Calculated properties

| Formula | Space group | Functional | Largest atomic spin magnetic moment [μB] |
|---|---|---|---|
| Rb3NiO2 | P41212 | r2SCAN meta-GGA | 0.846 |